DFT results

Sr₃Al₂Ge₂ [Immm, #71], (011) facet, Sr termination above Sr and Ge
functional: r2SCAN
vacuum work function: 2.9 eV